| crystal | space group | functional | remark | result |
|---|---|---|---|---|
| LiYTe<sub>2</sub> | I4<sub>1</sub>/amd | DFT (PBEsol) | - | hole mass (harmonic mean over directions) 0.316 m_e; shear modulus (Hill average) 25.16 GPa; Young's modulus (Hill average) 62.72 GPa; elastic constant C11 112.2 GPa; elastic constant C12 18.59 GPa |
| SrPbSSe | R3m | DFT (PBEsol) | - | hole mass (harmonic mean over directions) 0.343 m_e; shear modulus (Hill average) 29.44 GPa; Young's modulus (Hill average) 74.42 GPa; elastic constant C11 88.25 GPa; elastic constant C12 27.61 GPa |
| SrZnSi<sub>2</sub>N<sub>4</sub> | I-4 | DFT (PBEsol) | - | hole mass (harmonic mean over directions) 1.691 m_e; shear modulus (Hill average) 65.72 GPa; Young's modulus (Hill average) 171.8 GPa; elastic constant C11 289.7 GPa; elastic constant C12 93.80 GPa |
| RaPdCl<sub>6</sub> | R-3m | HLE17 | - | hole mass (harmonic mean over directions) 2.030 m_e |
| ordered CuGaSe<sub>0.5</sub>Te<sub>1.5</sub> | C2 | DFT (r2SCAN) | - | hole mass (harmonic mean over directions) 0.191 m_e |
| In<sub>5</sub>AlP<sub>2</sub>As<sub>4</sub> | R3 | DFT (r2SCAN) | - | hole mass (harmonic mean over directions) 0.164 m_e; highest zone-centre vibration of the computed cell 375.0 cm⁻¹ |
| Nb<sub>2</sub>Os<sub>3</sub>Sn<sub>2</sub> | R3m | DFT (r2SCAN) | doubtful: the gap is so narrow that the bands may be inverted | hole mass (harmonic mean over directions) 0.458 m_e |
| Sr<sub>5</sub>N<sub>2</sub>S<sub>2</sub> | C2/m | DFT (PBEsol) | - | hole mass (harmonic mean over directions) 2.091 m_e; shear modulus (Hill average) 26.02 GPa; Young's modulus (Hill average) 67.02 GPa; Poisson's ratio (Hill average) 0.288; longitudinal speed of sound in a polycrystal 4.667 km/s; transverse speed of sound in a polycrystal 2.546 km/s |
| AlAsS<sub>3</sub>Se | P1 | DFT (PBEsol) | doubtful | hole mass (harmonic mean over directions) 0.929 m_e |
| BiSbO<sub>4</sub> | I4<sub>1</sub>/a | DFT (PBEsol) | - | hole mass (harmonic mean over directions) 1.477 m_e; highest zone-centre vibration of the computed cell 679.2 cm⁻¹ |
| ordered In<sub>0.25</sub>Al<sub>0.75</sub>Sb<sub>0.5</sub>As<sub>0.5</sub> | R3m | DFT (PBEsol) | doubtful: the gap is so narrow that the bands may be inverted | hole mass (harmonic mean over directions) 0.105 m_e |
| SrCaMgAsP | Cmc2<sub>1</sub> | DFT (r2SCAN) | - | hole mass (harmonic mean over directions) 0.400 m_e; highest zone-centre vibration of the computed cell 310.9 cm⁻¹; energy of mixing from SrCaMgP2 and SrCaMgAs2 in the Cmc21 structure 1.813 meV/atom |
| CuAgCdSiS<sub>2</sub>Te<sub>2</sub> | C2 | DFT (r2SCAN) | - | hole mass (harmonic mean over directions) 0.517 m_e; highest zone-centre vibration of the computed cell 448.6 cm⁻¹; energy of mixing from Cu2CdSiS2Te2 and Ag2CdSiS2Te2 in the Fmm2 structure -1.423 meV/atom |
| GaAlBP<sub>3</sub> | C222<sub>1</sub> | TASK | - | hole mass (harmonic mean over directions) 0.318 m_e |
| In2Ga2BN5 | I-4m2 | DFT (r2SCAN) | - | hole mass (harmonic mean over directions) 0.303 m_e |
| In2TeS5 | P1 | DFT (r2SCAN) | doubtful | hole mass (harmonic mean over directions) 3.006 m_e |
| Li<sub>2</sub>GeSe<sub>2</sub>Te | Imm2 | DFT (r2SCAN) | - | hole mass (harmonic mean over directions) 0.500 m_e |
| Ca<sub>2</sub>MgSe<sub>3</sub> | P-3m1 | WC | - | hole mass (harmonic mean over directions) 0.401 m_e |
| In<sub>2</sub>Al<sub>5</sub>As<sub>4</sub>P<sub>3</sub> | R3m | DFT (PBEsol) | - | hole mass (harmonic mean over directions) 0.257 m_e; shear modulus (Hill average) 37.55 GPa; Young's modulus (Hill average) 96.02 GPa; elastic constant C11 129.0 GPa; elastic constant C12 46.83 GPa |
| ScLiO<sub>2</sub> | R-3m | DFT (LDA) | - | hole mass (harmonic mean over directions) 1.107 m_e |
| CuAgSO<sub>4</sub> | I-4 | TASK | doubtful | hole mass (harmonic mean over directions) 2.974 m_e |
| ordered MgAl<sub>0.5</sub>Ga<sub>1.5</sub>O<sub>4</sub> | R-3m | DFT (r2SCAN) | - | hole mass (harmonic mean over directions) 1.433 m_e; shear modulus (Hill average) 90.25 GPa; Young's modulus (Hill average) 233.7 GPa; elastic constant C11 337.6 GPa; elastic constant C12 132.9 GPa |
| ordered In<sub>0.5</sub>Ga<sub>0.25</sub>Al<sub>0.25</sub>P<sub>0.75</sub>Sb<sub>0.25</sub> | Cm | DFT (PBEsol) | doubtful: the gap is so narrow that the bands may be inverted | hole mass (harmonic mean over directions) 0.117 m_e |
| Bi<sub>2</sub>OTe<sub>2</sub> | Cmc2<sub>1</sub> | PBEsol+D3(BJ) | doubtful | hole mass (harmonic mean over directions) 0.505 m_e |
| Sr<sub>2</sub>ScSbO<sub>6</sub> | R-3 | DFT (PBEsol) | doubtful | hole mass (harmonic mean over directions) 2.292 m_e |
| ordered Hf<sub>0.5</sub>Zr<sub>0.5</sub>SnS<sub>4</sub> | I-4m2 | DFT (r2SCAN) | - | hole mass (harmonic mean over directions) 0.893 m_e |
| Cu2ZnI4 | P-42m | DFT (r2SCAN) | - | hole mass (harmonic mean over directions) 0.690 m_e |
| ordered Sc<sub>2</sub>Te<sub>0.5</sub>Se<sub>2.5</sub> | C2 | DFT (r2SCAN) | - | hole mass (harmonic mean over directions) 0.405 m_e; energy of mixing from Sc2Se3 and Sc2Te3 in the R-3c structure 16.49 meV/atom |
| Bi<sub>7</sub>AsS<sub>12</sub> | Pm | DFT (LDA) | - | hole mass (harmonic mean over directions) 1.802 m_e |
| BaMgSe<sub>2</sub>O<sub>6</sub> | R-3 | DFT (r2SCAN) | - | hole mass (harmonic mean over directions) 3.494 m_e |
| BaHN | Pnma | DFT (r2SCAN) | doubtful | hole mass (harmonic mean over directions) 0.822 m_e |
| CaAl<sub>2</sub>Ga<sub>2</sub>O<sub>7</sub> | P-1 | r2SCAN+D3(BJ)-ATM | doubtful | hole mass (harmonic mean over directions) 1.801 m_e |